Simulation summary

Calculations on an O vacancy with 2 of its neighboring O swapped for 2 N, near the a-HfO₂/a-In₂O₃ interface (1.3 Å from interface 1 on the amorphous In₂O₃ side) with HISS (remark: one site in one model; a nearby site is lower; a lower state of another sort isn't counted; the same calculation in HSE06 missed its lab check) yield a +4/+2 trap level above the valence band edge of amorphous In₂O₃ of 1.68 eV.